Computed values

diamond (C), hydrogen–sulfur complex (Hᵢ–S_C), charge 0, spin 1/2, about Cs symmetry, nucleus: C with 4 C at 1.53 to 1.56 Å, 3.06 Å from the atom with the most spin, mean of 2 alike by hybrid DFT (HSE06) -> smallest-magnitude principal component of the carbon-13 HFC tensor 35.7 MHz, ¹³C hyperfine principal value A2 (intermediate in magnitude) 36.0 MHz, principal ¹³C hyperfine coupling constant of largest magnitude 38.2 MHz, core contribution to A_iso(¹³C) 0.47 MHz
freestanding (010)-oriented ZrO₂ thin film 6 cation layers thick, cut from the ferroelectric orthorhombic Pca2_1 phase, Sr-doped in the outermost cation plane, 1 Zr replaced and 1 O removed per 2×1 cell of 54 Å², no adsorbates, polar axis c by PBEsol on r2SCAN+rVV10 geometries (remark: the same calculation in r2SCAN+rVV10 missed its lab check; includes a rearrangement of a face with the dopants in the middle) -> Sr dopant segregation energy from the center of the film (negative favors segregation) -0.714 eV per Sr
m-O₂Zr, lead substitutional on zirconium, μ_tot(q = +1) = 1 μB, μ_tot(q = 0) = 0 μB by DD-r2SCAN -> total mass-weighted distortion ΔQ (+1/0) 2.73 amu^½ Å, largest atomic displacement between the +1 and 0 charge states 0.22 Å
Ge(111), with one H on each top Ge atom, etch step (*Ge)SiH2F + HF(g) → *GeH + SiH2F2(g) (HF breaking the last Si-Ge back bond), 1.25 nm² cell by transition-state theory on HSE06-D3(BJ)//r2SCAN+rVV10 (remark: r2SCAN+rVV10 missed its lab check on barriers) -> log10 of the rate of passage through the TS in s⁻¹ per free site from the gas-phase reactant at 1 Torr and 25 °C -17.3, log10 of the rate of passage through the TS in s⁻¹ per free site from the gas-phase reactant at 1 Torr and 250 °C -8.9, log10 of the rate of passage through the TS in s⁻¹ per free site from the gas-phase reactant at 1 Torr and 600 °C -4.3, decadic logarithm of the barrier-crossing rate constant in s⁻¹ from the adsorbed state at 25 °C -12.0, decadic logarithm of the barrier-crossing rate constant in s⁻¹ from the adsorbed state at 250 °C -1.9